Compound, Space group, System, Functional, Remark, Step formation energy per period [meV], Step formation energy per length [meV/Å]
Cu, Fm-3m, "step along [1-10] on the (110) surface, unreconstructed, one layer high, from the vicinal (9 9 -1) surface with terraces 16.1 Å wide", LDA on rescaled PBEsol geometries, the same calculation in r2SCAN+rVV10 missed its lab check; not converged with the slab's thickness or the k-mesh, 9, 3.6